First-principles data

Task: estimate the PBEsol on r2SCAN geometries result for Cr diffusing by the vacancy mechanism in RuTi (No. 221) (on Ru's site, paired with a vacancy of Ru) (remark: the same calculation in r2SCAN missed its lab check; an upper bound).
Answer: activation energy of diffusion at a fixed vacancy concentration 4.24 eV